Computed values

| Crystal | Case | Method | Remark | Result |
|---|---|---|---|---|
| rutile TiO₂ | Al_Ti, charge +1, spin 1, about Cs symmetry, nucleus: Al with 6 O at 1.87 to 1.95 Å, part of the defect, 1.95 Å from the atom with the most spin | PBEsol on HSE06 geometries | the isotropic part lacks core polarization | isotropic ²⁷Al hyperfine coupling a -16.7 MHz; axial ²⁷Al hyperfine coupling b (A∥ = a + 2b) -0.33 MHz |
| low-density amorphous structure of InGaZnO₄ at 5.53 grams per cubic centimetre | O atom (bonded to 1 In, 1 Ga and 1 Zn; to 1 In, 1 Ga and 2 Zn without the defect; 1.64 Å from the defect) at interstitial H (charge +1; as a hydroxyl; nearest metals Ga at 2.5 Å, In at 2.7 Å, In at 2.7 Å, In at 2.8 Å and Zn at 3.1 Å) | LAK on r2SCAN geometries | such values missed their lab check; a learned potential made the glass; the sign means little, as η is near 1 | quadrupole coupling C_Q of ¹⁷O 3.88 MHz |
| (10-10) surface of AlN with one NH₂ group on each outermost aluminum atom and one hydrogen atom on each outermost nitrogen atom | reaction N-AlMe2* + NH2 → N-AlMe(CH2)* + NH3 (hydrogen abstraction by a radical; following N-H* + AlMe3 → N-AlMe2* + CH4; the grafted Al is bonded to one N and one NH2 of the surface), in-plane supercell area of 0.93 nm² | r2SCAN+rVV10 | not checked against measurements | activation barrier (from the adsorbed state) 0.12 eV; transition-state energy (relative to the separated reactants) -0.06 eV; reverse barrier (from the adsorbed products) 0.65 eV; overall barrier (largest rise from any state to a later one, desorption included) 0.21 eV |
| amorphous-phase Ga₂O₃ | O atom (neighbours Ga at 1.77 Å (which has 4 O), Ga at 1.94 Å (3 O), Ga at 1.95 Å (6 O); 3.23 Å from the defect) at an O vacancy (charge 0; the missing O was bonded to 3 Ga; nearest metals Ga at 1.7 Å, Ga at 1.9 Å, Ga at 3.1 Å, Ga at 3.2 Å and Ga at 3.7 Å), 1 eV line broadening, absolute energy scale set by the measured peak of ZnO | r2SCAN with a full core hole | not checked against measurements; a learned potential made the glass; includes a lasting rearrangement of the glass | peak cross-section of the O K-edge absorption (1st of 3 peaks) 0.88 Mb; peak cross-section of the O K-edge absorption (2nd of 3 peaks) 1.14 Mb; peak cross-section of the O K-edge absorption (3rd of 3 peaks) 0.42 Mb |
| the gas-phase dissociation Ru(acac)3 → Ru(acac)2 + acac | acac: acetylacetonato | r2SCAN-D4//ωB97X-D3(BJ) | not checked against measurements | bond dissociation energy at 0 K 3.38 eV |
| amorphous Ga-Zn oxide (Ga:Zn = 1:5) | Zn atom (bonded to 4 O; 3.84 Å from the defect) at an O vacancy (charge +2; the missing O was bonded to 1 Ga and 2 Zn; nearest metals Zn at 2.0 Å, Ga at 2.0 Å, Zn at 2.5 Å, Zn at 3.2 Å and Ga at 3.2 Å) | LAK on r2SCAN geometries | such values missed their lab check; a learned potential made the glass | quadrupole coupling C_Q of ⁶⁷Zn -7.5 MHz |
| decomposition of surface-bound SiCl₂N(CH₃)₂ to N(CH₃)₂* and SiCl₂* on Ru/Si-terminated CsCl-type RuSi (110) | - | rev-vdW-DF2 | this method missed its lab check | activation barrier from the adsorbed reactant 0.99 eV |
| SnF(OH) + F⁻ channel of DEA to gaseous SnF₂(OH) | - | r2SCAN-D4//ωB97X-D3(BJ) | not checked against measurements | thermochemical threshold energy at 0 K -0.39 eV |